Simulation summary

## InGaZnO4 (amorphous), O atom (bonded to 2 In, 1 Ga and 1 Zn; 2.87 Å from the defect) at interstitial H (charge +1; as a hydroxyl; nearest metals Zn at 2.2 Å, In at 2.6 Å, Ga at 2.7 Å, In at 2.8 Å and Ga at 2.9 Å)
DFT (r2SCAN) results
remark: not checked against measurements; a learned potential made the glass; without the cell's charged background, about 0.2 eV higher per unit of positive charge; with the core hole its sign may differ
initial-state O 1s binding-energy shift (relative to its element's mean in the defect-free film): 0.64 eV
initial-state O 1s binding-energy shift (relative to the same atom without the defect): -0.11 eV

## amorphous indium gallium oxide with an atomic In:Ga ratio of 1:1, O atom (bonded to 2 In and 1 Ga; to 3 In and 1 Ga without the defect; 1.67 Å from the defect) at an O vacancy (charge +2; the missing O was bonded to 3 In; nearest metals In at 1.9 Å, In at 2.3 Å, In at 2.4 Å, In at 3.1 Å and Ga at 3.2 Å)
DFT (r2SCAN) results
remark: not checked against measurements; a learned potential made the glass; without the cell's charged background, about 0.2 eV higher per unit of positive charge; with the core hole its sign may differ
initial-state O 1s binding-energy shift (relative to its element's mean in the defect-free film): 0.07 eV
initial-state O 1s binding-energy shift (relative to the same atom without the defect): 0.03 eV